Q: What does DD-RSH-CAM give for a C_Al center in cubic ordered In0.25Al0.75As [P-43m, No. 215] (an ordered alloy)?
A: The d_min(C–As), q = +1 is 2.10 Å, the C off-site displacement, q = +1 is 0.02 Å, the d_min(C–As), q = 0 is 2.15 Å, the C off-site displacement, q = 0 is 0.01 Å, the d_min(C–As), q = -2 is 1.96 Å and the C off-site displacement, q = -2 is 1.63 Å.